| Crystal | Space group | Functional | Result |
|---|---|---|---|
| monoclinic Ni8GaB2 | #12 | r²SCAN | Ni 3d partial density of states at the Fermi level per eV per Ni atom 0.66; Ga 4s partial density of states at the Fermi level per eV per Ga atom 0.053; Ga 4p partial density of states at the Fermi level per eV per Ga atom 0.21; B 2p partial density of states at the Fermi level per eV per B atom 0.17 |
| orthorhombic Nb14SnSb | #65 | r²SCAN | electric field gradient Vzz at Sn -4.92 ×10²¹ V/m²; asymmetry parameter of the electric field gradient at Sn 0.77; electric field gradient Vzz at Sb 2.61 ×10²¹ V/m²; asymmetry parameter of the electric field gradient at Sb 0.99; magnitude of CQ(Sb) 34.2 MHz; highest nuclear quadrupole resonance frequency of antimony 9.07 MHz |